First-principles data

When skutterudite FeSb3 (uniaxial [111] strain of -2.4%) is calculated with DFT (PBE), the theoretical energy band gap is 0.0 eV. In the lab, FeSb3 (skutterudite, Im-3) shows a band gap of 0.02 eV (approximate, from transport; annealed multilayer film, electrical transport).

When LuAlO3 in Cm, no. 8 (constrained to the InAlO3 lattice) is calculated with DFT (PBE) (remark: doubtful), the theoretical energy band gap is 3.9 eV.